Computed values

[PET-OMat-S (machine-learned potential)] cubic intermetallic NbRu7 in Fm-3m: heat of formation = 0.0 eV per atom
[r2SCAN meta-GGA] orthorhombic intermetallic Gd3Cd7 in Cmmm: heat of formation = -0.3 eV per atom
[r2SCAN meta-GGA] Zr5VC6 in C2/m (remark: doubtful: two programs disagree under PBEsol): heat of formation = -0.9 eV per atom
[HSE06 hybrid DFT] tetragonal cesium thallium chloride (Cs2TlCl5) in I4mm: heat of formation = -1.5 eV per atom
[RPA@PBEsol] tetragonal intermetallic Ir2NiSn in P4/mmm (remark: doubtful: it includes the strain energy of another functional's geometry): heat of formation = -0.1 eV per atom
[DFT-LDA] C8H4N2 in P21/c (remark: doubtful: it includes the strain energy of another functional's geometry): heat of formation = 0.1 eV per atom
[rev-vdW-DF2] rhombohedral hafnium tantalum selenide (Hf2TaSe6) in R-3: heat of formation = -1.1 eV per atom
[GGA-PBEsol] trigonal Cr3Ti3CN5 in P3m1: heat of formation = -1.1 eV per atom
[r2SCAN meta-GGA] triclinic intermetallic Ba4Cu2Au in P-1, ordered P-1 structure: heat of formation = -0.2 eV per atom
[MACE-MPA-0 (machine-learned potential)] rhombohedral strontium niobium ruthenium oxide (Sr8NbRuO12) in R-3: heat of formation = -2.7 eV per atom
[vdW-DF-cx] tetragonal intermetallic V4CoNi4 in I4/mmm (remark: doubtful: it includes the strain energy of another functional's geometry): heat of formation = -0.1 eV per atom
[r2SCAN meta-GGA] monoclinic intermetallic V4Pd5Pt3 in C2: heat of formation = -0.4 eV per atom
[MS-B86bl] TaPt2Pd in Pmmn (remark: doubtful: it includes the strain energy of another functional's geometry): heat of formation = -0.7 eV per atom
[r2SCAN+rVV10] rhombohedral vanadium platinum sulfide (VPt2S6) in R-3, in the ferromagnetic phase: heat of formation = -0.6 eV per atom
[r2SCAN meta-GGA] cubic intermetallic HfPdMnGa in F-43m: heat of formation = -0.3 eV per atom
[TPSS] orthorhombic C4H11NO2Te in Pmn21 (remark: doubtful: it includes the strain energy of another functional's geometry): heat of formation = -0.2 eV per atom